Computed values

V_Ga near the HfO2/(110)-oriented GaAs interface, depth 1.1 Å into GaAs from interface 2 (bottom GaAs(110)/HfO2 interface), bonded to 3 As and 1 O / HSE06 hybrid DFT (remark: one site in one model; one charge is only metastable; includes a wider rearrangement of the stack; the defect moves or rebonds away from this site; not converged with the cell's size; this method missed its lab check; includes rebonding) / vertical CTL from q = -1 to q = -2 with respect to the GaAs VBM: 2.03 eV / E_rel (q: -1 → -2, after the vertical transition): 0.52 eV / vertical CTL from q = -2 to q = -1 with respect to the GaAs VBM: -0.18 eV / E_rel (q: -2 → -1, after the vertical transition): 1.69 eV / configuration coordinate displacement ΔQ for the -1/-2 transition: 24.6 amu^½ Å